{"compound": "Zr₂TiCu₃", "space_group": "P6₃/mmc", "method": "r2SCAN", "magnitude of the spin polarization at the Fermi level [%]": 16}
{"compound": "ZrRuGe", "space_group": "P4/nmm", "method": "r2SCAN", "bulk modulus B [GPa]": 136}